Relaxed structures from a DFT study of the recoil ejection of InCl from the surface of a rearranged form of amorphous InGaZnO4 with OH, then modified (OH replaced by Cl: 3.4 per nm²)

They can include metastable forms, forms that only their symmetry keeps from distorting, and reference structures, such as a clean host or a free molecule. Many lattices were held, and may come from another functional. Learned potentials proposed many of the starting structures, and made any amorphous part.

A slab (4 Cl, 12 Ga, 10 H, 12 In, 51 O and 12 Zn atoms), relaxed in r2SCAN with the first 49 atoms held:
101
Lattice="10.829 0 0 0.3179 10.7511 0 0 0 26" pbc="T T F"
H 6.159 1.301 2.038
H 9.985 6.903 2
O 6.706 1.677 2.732
H 1.831 8.44 2.737
O 10.09 6.826 2.95
O 8.868 9.608 3.05
H 6.772 5.285 3.134
O 2.513 8.651 3.381
H 3.297 10.146 3.561
Zn 3.717 7.121 3.902
Zn 6.086 3.032 4.03
O 6.423 4.947 3.963
O 2.601 5.678 4.016
In 7.698 0.346 4.124
Zn 0.766 6.134 4.088
Ga 9.493 8.29 4.071
O 3.888 10.652 4.162
O 5.386 7.717 4.442
O 4.489 2.702 5.114
O 0.259 7.92 5.051
O 1.716 3.176 5.243
Zn 1.709 9.127 5.236
Ga 4.83 9.322 5.173
O 7.258 2.042 5.269
In 2.622 1.39 5.402
H 9.552 5.044 5.396
O 10.501 5.272 5.447
O 6.345 10.305 5.376
O 8.415 7.617 5.45
In 3.377 4.463 5.578
In 6.727 6.307 5.645
O 9.246 10.389 5.787
O 0.994 0.127 5.881
O 3.435 8.629 6.243
In 5.629 1.426 6.6
O 8.09 4.944 6.619
O 4.987 5.459 6.582
Ga 10.218 0.599 6.681
O 9.913 2.411 6.734
Zn 8.079 2.971 6.749
In 10.23 7.105 6.838
In 7.68 9.351 6.783
In 0.573 3.853 6.89
O 3.678 0.929 7.12
O 2.184 5.177 7.183
Zn 4.381 7.154 7.381
O 6.287 7.765 7.385
O 6.467 2.804 7.964
Zn 2.419 8.977 7.968
O 0.554 8.507 7.91
O 6.578 0.075 7.968
O 1.558 2.376 8.217
O 10.4 5.53 8.218
Zn 5.65 4.568 8.308
Ga 8.668 4.969 8.447
O 10.015 0.351 8.548
O 8.754 8.323 8.479
Ga 2.928 1.214 8.875
O 3.289 7.324 8.909
Ga 7.093 7.557 9.102
Ga 10.258 9.345 9.117
O 8.92 3.277 9.191
O 7.163 5.72 9.221
In 2.277 5.441 9.292
O 3.026 10.131 9.334
In 6.557 1.267 9.593
In 10.788 2.18 9.556
O 4.241 4.619 9.676
O 4.457 1.676 9.898
O 5.987 8.521 10.208
Zn 4.088 8.582 10.174
O 1.042 4.075 10.591
O 1.601 1.31 10.665
Ga 4.785 3.281 10.783
O 1.242 6.651 10.805
O 10.763 9.619 10.898
O 6.626 2.935 11.019
Ga 8.417 3.379 11.004
O 7.818 10.749 10.969
Zn 1.884 10.203 11.061
H 1.805 7.302 11.286
O 9.142 5.002 11.418
O 9.722 2.142 11.493
O 8.253 7.919 11.612
Ga 6.975 9.249 11.611
O 2.856 8.655 11.737
Zn 9.216 0.354 11.806
Ga 0.207 5.387 11.777
In 1.69 2.68 12.203
O 3.776 3.313 12.348
Zn 10.169 8.428 12.302
Ga 8.447 6.324 12.529
H 3.327 8.784 12.575
O 10.238 6.672 13.001
H 4.215 2.921 13.117
O 0.933 4.354 13.213
Cl 5.666 9.591 13.295
Cl 6.836 5.602 13.728
Cl 1.796 0.913 13.833
Cl 9.624 10.085 13.835
H 0.542 4.417 14.092
